Computed values

r2SCAN+SOC run on hafnium carbide Hf3C (Immm) finished: density of states within about 0.4 eV of the Fermi level = 0.696 states/eV per atom
HSE06 run on calcium lanthanum tin carbide CaLa2SnC (P4/mmm) finished: density of states within about 0.4 eV of the Fermi level = 0.168 states/eV per atom, highest zone-centre vibration of the computed cell = 433.4 cm⁻¹
r2SCAN run on intermetallic Hf4Nb4NiPd3 (I4mm) finished: density of states within about 0.4 eV of the Fermi level = 0.751 states/eV per atom, energy of mixing from HfNbPd and HfNbNi in the P4/nmm structure = 9.698 meV/atom
LDA run on Ti2S3Se (P-3m1) finished: density of states within about 0.4 eV of the Fermi level = 0.303 states/eV per atom
MS1 run on CuAu-type InCuS2, in the unit cell of YCuS2 finished: density of states within about 0.4 eV of the Fermi level = 0.489 states/eV per atom
PBEsol run on nickel tungsten sulfide NiWS4 (P2/c) finished: density of states within about 0.4 eV of the Fermi level = 0.596 states/eV per atom
PBEsol+SOC run on L10-ordered IrMn, under uniaxial strain of +1.5% in the [001] direction finished: density of states within about 0.4 eV of the Fermi level = 1.102 states/eV per atom, largest spin moment on one atom = 2.577 μB, largest orbital moment on one atom, in size = 0.084 μB
r2SCAN run on Ba3Hf3Sb5P (Cm) finished: density of states within about 0.4 eV of the Fermi level = 0.216 states/eV per atom, highest zone-centre vibration of the computed cell = 240.5 cm⁻¹, energy of mixing from BaHfP2 and BaHfSb2 in the R-3m structure = 17.18 meV/atom
PBEsol run on iron palladium nickel boride FePdNi2B2 (Fmm2) (remark: not the ground state) finished: density of states within about 0.4 eV of the Fermi level = 0.770 states/eV per atom, spin polarisation near the Fermi level = -27.18 %, largest spin moment on one atom = 1.894 μB
vdW-DF run on intermetallic Pt4Ni6LiAu (I4/mmm) finished: density of states within about 0.4 eV of the Fermi level = 1.319 states/eV per atom, spin polarisation near the Fermi level = -37.69 %, largest spin moment on one atom = 0.648 μB
r2SCAN run on intermetallic Ti4Ta3VMn2 (Amm2) finished: density of states within about 0.4 eV of the Fermi level = 1.121 states/eV per atom, highest zone-centre vibration of the computed cell = 309.4 cm⁻¹
HSE12 run on V3Ta2NbC6 (P4mm) finished: density of states within about 0.4 eV of the Fermi level = 0.295 states/eV per atom